| Formula | Symmetry | System | Theory | Cell volume per atom [Å^3/atom] |
|---|---|---|---|---|
| Mg<sub>3</sub>HgAg<sub>2</sub> | P4/mmm | - | DFT (PBEsol) | 18.5 |
| InGaBi2 | C2/m | +0.8% biaxial strain in the (001) plane | DFT (r2SCAN) | 28.7 |